DFT results

formula, space group, case, theory, remark, result
quartz (SiO2), No. 154, "C-on-Si substitution adjacent to a C-on-Si substitution (C_Si–C_Si), charge +1, C1 symmetry, local vibrational mode: the 2nd highest of 5", DFT-r2SCAN, "its lab check passed, but had no case like this", ¹²C→¹³C isotope shift of the harmonic frequency with both defect C atoms substituted -40.1 cm⁻¹; ¹⁶O → ¹⁸O isotope shift of the harmonic frequency for an O atom 1.27 Å from the defect C atom -16.0 cm⁻¹
gas-phase reaction HfCl3(OMe) → HfCl2(OMe) + Cl, -, -, a collision-limit estimate on PBE0-D3(BJ), not checked against measurements, upper bound on log10(k∞/s⁻¹) at 200 °C -37.8; upper bound on log10(k∞/s⁻¹) at 300 °C -28.1; upper bound on log10(k∞/s⁻¹) at 400 °C -21.2